DFT results

Q: What does r²SCAN give for trigonal TiRe5O18 (space group P-3m1, No. 164)?
A: The net magnetization is 0.00 Bohr magnetons per atom.

Q: What does PBEsol, from the Fermi surface give for orthorhombic LaTe2S (space group Cmcm, No. 63)?
A: The average unscreened plasma frequency is 6.47 eV.